Simulation summary

RhTeBr (C2/m), two-dimensional crystal, 3-layer slab by LDA → calculated band gap Eg 0.6 eV
Al3PdSc3Si2 (P-62m) by HSE → calculated band gap Eg 0.0 eV
Ga3InSe4 (P2/m), two-dimensional crystal, 1-layer by rVV10 → calculated band gap Eg 1.4 eV
ZrYSe3 (P21/m) by HSE → calculated band gap Eg 0.0 eV
SrCaZn2Sn2 (P3m1), (11-20) surface, 7.0 Å film by HSE → calculated band gap Eg 0.0 eV
Zn2Au4YMg, (11-20) surface slab, ca. 9 Å thick by HSE → calculated band gap Eg 0.0 eV
(001) Ni2SeTe2 surface (P-1), 14.9-Å-thick slab by HSE → calculated band gap Eg 0.0 eV
(110) PtRhRu2 surface (P4mm), 7.6-Å-thick slab by BEEF-vdW → calculated band gap Eg 0.0 eV
(010) BeMgSe2 surface (Cm), 5.8-Å-thick slab by HISS → calculated band gap Eg 3.7 eV
(100) Ga6PAs5 surface (C2), 17.9-Å-thick slab by HSE12 → calculated band gap Eg 1.8 eV
SrRuO3 (SRO) (Imma) by HSE → calculated band gap Eg 0.0 eV [measured: SrRuO3 (Pnma): band gap = 0 eV (a metal, no gap)]
(100) SnCoRh2 surface (I4/mmm), 4.0-Å-thick slab by GGA-PBEsol → calculated band gap Eg 0.0 eV